BiCdO2Cl in P21/m
functional: DFT (PBE)
net magnetic moment: 0.00 μB per atom

Na4O(OH)2 in I4/mmm
functional: r²SCAN+rVV10
net magnetic moment: 0.00 μB per atom

NdZr2Mn6Si6 in I4/mmm
functional: DFT (r2SCAN)
remark: 4f moments left out; the magnetic order is undecided
net magnetic moment: 0.29 μB per atom

thallium lutetium telluride (TlLuTe2) in R-3m
functional: DFT (PBE)
net magnetic moment: 0.00 μB per atom

Eu5O5Br3 in P3m1
functional: DFT (PBE)
net magnetic moment: 2.46 μB per atom

lead bromide (PbBr2) in P-3m1
functional: r²SCAN+rVV10
net magnetic moment: 0.00 μB per atom

Ni2Mn5O12 in R-3
functional: DFT (PBE)
net magnetic moment: 0.26 μB per atom

neodymium iron nickel boride (Nd3Fe2Ni9B4) in P6/mmm
functional: DFT (r2SCAN)
remark: 4f moments left out
net magnetic moment: 0.31 μB per atom

sodium cadmium iridium oxide (Na3Cd2IrO6) in C2/m
functional: DFT (PBE)
net magnetic moment: 0.00 μB per atom

PtAu2Cl4 in C2/m
functional: r²SCAN+rVV10
net magnetic moment: 0.00 μB per atom

WCoGe in Pnma
functional: DFT (r2SCAN)
net magnetic moment: 0.14 μB per atom

thallium bromide (Tl5Br13) in F23
functional: r²SCAN+rVV10
net magnetic moment: 0.00 μB per atom

silver bismuth fluoride (AgBiF9) in P1
functional: DFT (r2SCAN)
net magnetic moment: 0.00 μB per atom

lithium titanium fluoride (LiTiF3) in Fddd
functional: r²SCAN+U
net magnetic moment: 0.00 μB per atom

rubidium magnesium zirconium fluoride (RbMgZrF7) in P21/m
functional: DFT (r2SCAN)
net magnetic moment: 0.00 μB per atom

TmIr4Ga2B in P2/m
functional: DFT (r2SCAN)
remark: 4f moments left out
net magnetic moment: 0.00 μB per atom